First-principles data

At the SCAN0 level, trigonal Mg6SSeTe4 in P3m1, no. 156 (+3.38% shear strain between [0001] and [11-20]) shows a theoretical band gap of 3.62 eV.
According to DFT (PBEsol), tetragonal AlNi2Sc3 in P4/mmm, no. 123 has an electronic DOS in a window of about ±0.2 eV centered on the Fermi energy of 0.676 states/eV per atom.
At the DFT (r2SCAN) level, trigonal Al4SnCo7 in P-3m1, no. 164 (remark: doubtful) shows a formation energy from the elements of -0.22 eV atom⁻¹.
At the DFT (LDA) level, cubic AgCo2Nb in Pm-3m, no. 221 shows an electronic DOS in a window of about ±0.4 eV centered on the Fermi energy of 0.846 states/eV per atom.
According to BKS (force field), moganite (SiO2) in C2/c, no. 15 (+3% uniaxial strain along [100], other dimensions held) (remark: doubtful) has a strain energy E_s of 4.849 meV/atom and a uniaxial stress (+ tensile, − compressive) of 4.215 GPa.
According to CHGNet 0.3.0 (machine-learned potential), orthorhombic Ir7Nb5 in Pmm2, no. 25 (+2.4% uniaxial strain along [010]) has an atomic volume of 16.2 Å3/atom.
At the WC level, ZrTe in Fm-3m shows an electronic DOS in a window of about ±0.2 eV centered on the Fermi energy of 1.048 states/eV per atom and an average band velocity magnitude at E_F of 5.830 10⁵ m/s.
According to MACE-MPA-0 (machine-learned potential), Ca2IrGaO6 in C2/m (remark: without LO-TO splitting) has a maximum zone-center phonon frequency (no LO-TO splitting) of 673 1/cm.